First-principles data

Within r2SCAN, W2Y2C3 (C2/m) is found to have a permittivity at 633 nm (ε1) of -1.6 and a permittivity at 633 nm (ε2) of 14. Ta3CaS6 (P63/mcm) was studied in r2SCAN, where its permittivity at 633 nm (ε1) equals 12 and its permittivity at 633 nm (ε2) equals 1.2.